DFT-r2SCAN predicts that brannerite-type zinc metavanadate (-3.6% [010] uniaxial strain, lateral dimensions fixed) has a hole mass (harmonic mean over directions) of 1.218 m_e.

DFT-r2SCAN gives Na2HgI4 (space group I-4) (+2% biaxial strain in the (001) plane, other dimensions held) a hole mass (harmonic mean over directions) of 1.080 m_e.